{"formula": "Ti(C6H6)(a) → Ti(a) + C6H6(a) on the TiN(100) surface terminated by both N and Ti", "xc": "rev-vdW-DF2", "Ti-C distance in the transition state (breaking bond) [Å]": 3.02, "magnitude of the transition state's imaginary frequency (rigid slab) [cm-1]": 77, "net Bader charge on the adsorbate in the transition state [e]": 0.31, "zero-point correction to the forward barrier [eV]": -0.01}
{"formula": "the reaction Ti(CH2)Cl3* → TiCl3* + CH2* on Si/Ti-terminated C54-TiSi2(131) (axes a < b < c)", "xc": "rev-vdW-DF2", "Ti-C distance in the transition state (breaking bond) [Å]": 3.13, "magnitude of the transition state's imaginary frequency (rigid slab) [cm-1]": 44, "net Bader charge on the adsorbate in the transition state [e]": -1.55, "zero-point correction to the forward barrier [eV]": 0.02}
{"formula": "reaction Ti(CH3)2(Cp)* → Ti(CH3)(Cp)* + CH3* on Si/Ti-terminated Ti5Si3(0001)", "xc": "rev-vdW-DF2", "remark": "the program warned about an electronic state; the barrier may be far too high, as the path may not begin at the reactant's lowest pose", "Ti-C distance in the transition state (breaking bond) [Å]": 2.78, "magnitude of the transition state's imaginary frequency (rigid slab) [cm-1]": 63, "net Bader charge on the adsorbate in the transition state [e]": -1.27, "zero-point correction to the forward barrier [eV]": 0.00}